Computed values

Within RPBE//r2SCAN+rVV10, the reaction SiH4(g) → SiH3* + H* (dissociative adsorption) at two neighbouring atoms of a step's edge (bare Si and bare Si) on otherwise H-covered Si(001)-2×1 with unrebonded SB steps (4.73 nm² cell) (remark: r2SCAN+rVV10 missed its lab check on barriers; a spin crossing wasn't calculated) is found to have a barrier height referenced to the adsorbed state of 0.22 eV, a transition-state energy relative to the separated reactants of 0.39 eV, an E$_a$,rev of 2.09 eV and an overall activation energy, largest rise from any state to a later one of 0.39 eV. Within ωB97M-V//r2SCAN+rVV10 with a CCSD(T) cluster correction, the reaction O-SiMe2(NMe2)* + H2O2 → O-SiMe2(OOH)* + HNMe2 (co-reactant's ligand exchange; following O-H* + SiMe2(NMe2)2 → O-SiMe2(NMe2)* + HNMe2; the grafted Si is bonded to one O of the surface) on hydroxylated α-cristobalite SiO$_2$(101) with 4.9 single silanols per nm² (cell cross-section 1.63 nm² parallel to the surface) (remark: r2SCAN+rVV10 missed its lab check on barriers; a higher saddle may lie on the way; a lower path may exist) is found to have a barrier height referenced to the adsorbed state of 0.94 eV, a transition-state energy relative to the separated reactants of 0.25 eV, a reverse reaction barrier relative to the adsorbed product state of 1.50 eV and an overall energy barrier including desorption (largest rise from any state to a later one) of 0.94 eV.